Simulation summary

Experimentally, undoped CaTiO3 (Pnma) has a band gap of 3.4 eV.
Task: estimate the r²SCAN+rVV10 result for a Bi atom occupying a Ca lattice site (Bi_Ca) in perovskite CaTiO3 (space group No. 62) (x_Bi = 12.5%).
Answer: calculated widest band gap in the vicinity of the Fermi level 2.543 eV and calculated HOMO-LUMO gap 0.000 eV

Task: estimate the HSE06 result for I substituting for Br (site 2 of 2) in Pb4AsSbBr2 (space group P2/m) (1 in 8).
Answer: calculated HOMO-LUMO gap 0.000 eV